When ordered Ge0.5Si0.5O2 [Fmmm] (12 GPa) is calculated with DFT-PBE (remark: doubtful), the orientationally averaged effective hole mass (harmonic average) is 1.804 m_0. We ran DFT-PBE on Cu2Cd3P10 [R3m] (+1% uniaxial deformation along [1-100], cell otherwise fixed) (remark: doubtful) and found that its orientationally averaged effective hole mass (harmonic average) is 0.471 m_0. When LaYAl2O6 [P-3m1] is calculated with revTPSS, the orientationally averaged effective hole mass (harmonic average) is 1.645 m_0. We ran PW91 on Pb3ZrTi2O9 [P4mm] (under uniaxial strain of -0.5% in the [001] direction) and found that its orientationally averaged effective hole mass (harmonic average) is 0.494 m_0. When CsH2PO4 (caesium dihydrogen phosphate) [P21/m] (-1.5% (001) biaxial strain) is calculated with DFT-PBE (remark: doubtful), the orientationally averaged effective hole mass (harmonic average) is 5.740 m_0. We ran GLLB-SC on calcite-type zinc(II) carbonate (+1.5% biaxial strain in (0001), no Poisson relaxation) and found that its orientationally averaged effective hole mass (harmonic average) is 1.751 m_0. When ordered InTe0.5Se0.5 [P3m1] is calculated with DFT-r2SCAN, the orientationally averaged effective hole mass (harmonic average) is 0.178 m_0. When cubic cesium triiodogermanate [Pm-3m] is calculated with SCAN, the orientationally averaged effective hole mass (harmonic average) is 0.050 m_0.